Computed values

When Cs2F6Hf [Fm-3m] is calculated with HSE06 (remark: doubtful: two programs disagree under PBEsol), the average distance from the F site to its first coordination shell is 1.990 Å.

When Br2FNbO [C2] is calculated with r²SCAN+D3(BJ), the average distance from the F site to its first coordination shell is 1.857 Å.